## baddeleyite-type hafnium dioxide, scandium at the hafnium position next to zirconium at the hafnium position (ScHf–ZrHf), charge 0, spin 1/2, about C1 symmetry, nucleus: O with 2 Hf at 2.14 to 2.23 Å and 1 Sc at 2.19 Å, with the most spin
PBEsol on HSE06 geometries results
isotropic hyperfine interaction with the oxygen-17 nucleus: -17.9 MHz
anisotropic ¹⁷O hyperfine coupling constant b (A∥ = a + 2b): -71.6 MHz
e²qQ/h for ¹⁷O: -7.64 MHz
Voronoi atomic spin population ρ: 0.492 electrons

## theta-Al2O3 (space group C2/m), Si on Al's site next to Si on Al's site, charge -1, spin 1/2, on the Al site with 4 O at a mean 1.77 Å and the Al site with 6 O at a mean 1.93 Å, about Cs symmetry, nucleus: O with 1 Si at 1.70 Å and 2 Al at 1.82 to 1.88 Å, 1.7 Å from the atom with the most spin, mean of 2 alike
PBEsol on HSE06 geometries results
remark: this charge is never the stable one
isotropic hyperfine interaction with the oxygen-17 nucleus: -92.6 MHz
anisotropic ¹⁷O hyperfine coupling constant b (A∥ = a + 2b): -11.0 MHz
e²qQ/h for ¹⁷O: 3.25 MHz
Voronoi atomic spin population ρ: 0.080 electrons